First-principles data

rev-vdW-DF2//r2SCAN+rVV10 run on amorphous SiO₂ at a free-OH density of 1.4 nm⁻², ligand transfer O* + SiF4 → O-SiF3* + F*, which hands F to a top Si atom (originally bonded to 4 O), 1.45 nm² surface cell (remark: not checked against measurements; one patch of a glass that a learned potential made; the site is in a strained three-membered ring; the surface is metastable, as it has a lower form) finished: activation barrier (from the adsorbed state) = 0.95 eV, transition-state energy (relative to the separated reactants) = 0.62 eV, reverse barrier = 2.19 eV, overall barrier (largest rise from any state to a later one) = 0.95 eV